Computed values

I-42d CuInTe2(110) on F-43m CdSe(110) was studied in r²SCAN+rVV10 with dielectric-dependent hybrid r²SCAN band edges, where its valence band discontinuity ΔEv (positive if higher in the film) equals 1.35 eV.